DFT results

- Ge2Hf3SiTi3 (P-62m): r²SCAN cell length a 7.004 Å, lattice constant c 3.694 Å, ρ 9.018 g cm⁻³, nearest-neighbor distance averaged over all atoms 2.660 Å
- InNZr2 (P63/mmc): r²SCAN cell length a 3.293 Å, lattice constant c 14.89 Å, ρ 7.391 g cm⁻³, nearest-neighbor distance averaged over all atoms 2.486 Å, minimum first-shell distance around N 2.274 Å, longest N–X distance (X = first-shell neighbor) 2.274 Å [experimental value: a = 3.27, c = 14.83 Å (MAX phase), density = 7.53 g/cm³ (hexagonal, X-ray density)]
- AlCa8CdLi6 (Cmmm): r²SCAN computed VBM–CBM gap 0.00 eV
- OSc2Si (R-3m): GGA-PBEsol ΔEf -1.81 eV atom⁻¹
- IrNi5CuAu (Immm): MACE-MPA-0 (machine-learned potential) GH 85.91 GPa, VRH Young's modulus 225.4 GPa, ν_VRH 0.312, longitudinal wave velocity of the polycrystalline aggregate 5.024 km s⁻¹, speed of sound (shear waves, polycrystal) 2.627 km s⁻¹, θD^el 377.6 K
- Mg2FePN4 (Fmm2): MS-B86bl maximum site-projected spin moment 3.789 μ_B
- TiNbO4 (I-4m2): MACE-MPA-0 (machine-learned potential) atomic volume 12.5 Å3/atom
- Cd3S2Te (Cm), ordered variant in P1: GGA-PBEsol (remark: doubtful: it relaxed to a cell whose proportions differ from the given one's by over 8%) ΔEf -0.51 eV atom⁻¹
- La2STe2 (R-3m), under biaxial strain of +1.5% in the (0001) plane: rev-vdW-DF2 E_strained − E_unstrained 2.695 meV atom⁻¹, direction-averaged in-plane stress σip (positive for tension) 0.833 GPa
- B4CoNi7 (Cmm2): PET-OMat-S (machine-learned potential) bulk elastic modulus 255 GPa
- Mg2Ni2Si3 (C2/m), uniaxial [100] strain of -1%: r²SCAN cell length a 9.089 Å, lattice parameter b 3.773 Å, lattice constant c 6.286 Å, ρ 4.309 g cm⁻³, nearest-neighbor distance averaged over all atoms 2.368 Å, minimum first-shell distance around Mg 2.539 Å
- Bi2SeSr4 (I4/mmm): HSE computed VBM–CBM gap 0.59 eV
- CaFeOsP2 (I-4m2): HSE density of electronic states g(E) within roughly 0.2 eV on either side of the Fermi level 0.245 states/eV per atom
- V2GaCl6 (C2/m): r2SCAN+rVV10 net magnetization 0.56 Bohr magnetons per atom
- Cu4NiSr (P-6m2): PET-OMat-S (machine-learned potential) ΔEf -0.08 eV atom⁻¹
- C16H12N2O8PtS4 (P-1), pressurized to 2 GPa: HISS+SOC computed lowest direct band-gap energy E_dir 2.407 eV